[DFT (r2SCAN)] A-type lanthana, missing oxygen atom neighboring a hydrogen interstitial (remark: the atom fills the vacancy): ε(+/3+) − E_v = 1.52 eV, ε(2−/+) − E_v = 4.02 eV
[r2SCAN+rVV10 with HSE06 band edges] Sr2TbAlSe5 in Cmc21, magnesium at the terbium position: photoluminescence linewidth at room temperature for recombination of a conduction-band electron with the defect in charge state 0 = 0.41 eV
[r2SCAN+U] LaV0.875Sc0.125O3 in P21/c, random solid solution: E_f = -3.3 eV atom⁻¹
[r2SCAN with HSE06 band edges] BiZn2VO6 in P-1, terbium at the bismuth position: photoluminescence linewidth at room temperature for recombination of a conduction-band electron with the defect in charge state +1 = 0.54 eV
[r2SCAN+rVV10] Ge5Te4Se in I4/mmm, (107) surface plane, terminated by a half layer of Se over Ge: electron work function = 4.5 eV
[r2SCAN+rVV10] Ba2SrSnSe4 in P2/m, (001) surface plane, terminated by a half layer of BaSn over 2 Se: displacement of surface tin atoms away from the middle of the slab = -0.55 Å, displacement of surface barium atoms away from the middle of the slab = -0.19 Å
[CCSD(T) embedded in RPA+] β-silicon nitride, In_i diffusion, +1 charge state (remark: this method missed its lab check): migration barrier along [0 0 1] = 0.04 eV
[r2SCAN with HSE06 band edges] Ca3SeS2 in P-3m1, chlorine at the sulfur position: ε(0/+) − E_v = 3.06 eV, E_c − ε(0/+) = 0.05 eV
[r2SCAN+rVV10] Sb3AsS6 in Pmc21, (010) surface, ending in S over Sb, S, S and Sb: calculated E_g(surface) = 1.04 eV
[r2SCAN+rVV10 with HSE06 band edges] Ba5SnTe6 in C2/m, missing tellurium atom, crystallographic site 4i, (x, y, z) = (0.26, 0, 0.74) (remark: further charges may be stable): ε(+/2+) − E_v = 1.50 eV, E_c − ε(+/2+) = 0.80 eV, ε(0/+) − E_v = 1.82 eV, E_c − ε(0/+) = 0.47 eV
[DFT (r2SCAN)] Zr2NbPd in P4/mmm, (101) surface, ending in half a plane of Nb over Zr: tensile surface stress τ averaged over in-plane directions = 1.2 N/m
[r2SCAN+rVV10] InSbS3 in Pnma, self-localized hole (remark: no self-trapped carrier was found): trapping energy E_trap = 0.00 eV
[hybrid DFT (HSE06)] wurtzite GaN in P63mc, O on N's site next to interstitial N (remark: the host may rearrange around O_N–N_i(+1)): pairing energy (E_F at the VBM, positive means attraction) = -2.16 eV
[r2SCAN+rVV10] C2H7GdO8S in P-1, (001) surface plane, terminated by H over H: Gd magnetic moment (topmost sites, within atomic spheres) = 6.89 Bohr magnetons
[r2SCAN+rVV10] Ag2HgSnTe2Se2 in Fmm2, (111) surface plane, terminated by a half layer of Hg over Se and, on the other side, terminated by a half layer of Hg over Te: mean surface excess energy per unit area = 0.36 J m⁻², mean tensile surface stress τ (in-plane average) = 0.0 N/m
[r2SCAN with HSE06 band edges] ZrW2O8 in P213, interstitial H, in the growth that favours it most: formation energy ΔE_f with the Fermi level at the center of the bandgap = -0.10 eV
[r2SCAN+rVV10 with HSE06 band edges] TaI2Cl2 in Immm, S on Cl's site, in equilibrium with the phases into which the crystal would decompose: formation energy ΔE_f with the Fermi level at the center of the bandgap = 1.64 eV
[r2SCAN with HSE06 band edges] BaAg2PdF6 in C2/m, Ba vacancy, in the growth that favours it most: formation energy ΔE_f with the Fermi level at the center of the bandgap = 0.12 eV
[DFT (r2SCAN)] cubic rubidium hexafluorotitanate, (111) surface plane, terminated by Rb over 3 F, from the bulk band edges: ionization potential = 8.5 eV
[r2SCAN with HSE06 band edges] wurtz-stannite Ag2CdSiS4, missing silver atom, at the defect's most favorable μ limit (remark: further charges may be stable): formation energy in the +1 charge state with the Fermi level at the valence band maximum = 1.11 eV, formation energy in the -1 charge state with the Fermi level at the valence band maximum = 1.09 eV
[r2SCAN+rVV10] Mg2CdTeSe2 in Cmc21, (110) surface, ending in MgSe over CdTe, from the bulk band edges: conduction band minimum below the vacuum level = 3.9 eV
[hybrid DFT (HSE06)] LaSi2P6 in Cmc21, (110) surface, ending in 2 P over SiP2, from the bulk band edges: ionization potential = 5.3 eV
[DFT (r2SCAN)] SmCuS2 in P21/c, (001) surface plane, terminated by a half layer of S over Cu (remark: 4f levels left out): tensile surface stress τ averaged over in-plane directions = -0.5 N/m
[r2SCAN+rVV10] phosphorus in P-3m1, (0001) surface plane, terminated by P over P, from the bulk band edges: conduction band minimum below the vacuum level = 4.8 eV